First-principles data

* rhombohedral Sr$_2$Pd$_3$Ge (space group R$\bar{3}$m), $\mathrm{V_{Sr}}$ (q = 0), 24-atom host supercell, chemical potentials taken from the elemental phases: PBEsol defect formation energy 1.08 eV